Simulation summary

formula; symmetry; case; method; remark; substitution energy [eV]
InGa2B2P5; #160; As_P defect (site 5 of 5), 1-in-15 replacement; HSE06; doubtful: it includes the strain energy of another functional's geometry; 0.60
Ti3MoRu2; #123; Au_Ru defect, 1-in-8 replacement; r²SCAN+rVV10; -; 0.80
ordered Mg0.25Cd0.75Se0.25Te0.75; #38; Cl_Se defect, 1-in-4 replacement; PBEsol; doubtful; 0.49
orthorhombic MgSiN2; Pna21; Rh substituting for Mg, 1 in 8; SCAN; doubtful: it includes the strain energy of another functional's geometry; 5.08
Co2Al5; #194; Pb_Al defect (next to 6 Al and 6 Co), 1-in-20 replacement; LAK; doubtful: it includes the strain energy of another functional's geometry; 4.37
MnV2O4; I41/amd; Co substituting for V, 1 in 8; PBEsol; not the ground state; 2.49
TiCuAl5; #160; Zr_Ti defect, 1-in-4 replacement; r²SCAN; doubtful: it includes the strain energy of another functional's geometry; 0.20
Ca8Sb5Te; #82; As_Sb defect (site 1 of 2), 1-in-10 replacement; LAK; doubtful: it includes the strain energy of another functional's geometry; -0.31
CaCoSi; #129; Au_Co defect, 1-in-8 replacement; HSE06; -; 0.41
Y2Ir3PtSi4; #21; As_Si defect (site 3 of 3), 1-in-12 replacement; SevenNet-l3i5 (machine-learned potential); -; 0.74
TaNb2C3; C2/m; O substituting for C (site 1 of 2), 1 in 18; r²SCAN+rVV10; doubtful; -2.88
ZrTiGe; #139; W_Ti defect, 1-in-10 replacement; r²SCAN-L; doubtful: it includes the strain energy of another functional's geometry; 0.32
Pd5AuIn3; #193; Cu_Pd defect (14-fold site), 1-in-20 replacement; HSE06; -; 0.81
Y8GaTe4S3; #166; Se_Te defect (site 1 of 2), 1-in-8 replacement; vdW-DF2; doubtful: it includes the strain energy of another functional's geometry; -0.82
ordered Ga2.5Al1.5N3P; #8; Sn_P defect (next to 3 Al and 1 Ga), 1-in-4 replacement; PET-OMat-S (machine-learned potential); -; 4.10
Cd2ZnSe3; #157; As_Se defect (next to 3 Cd and 1 Zn), 1-in-18 replacement; r²SCAN+D3(BJ)-ATM; -; 2.24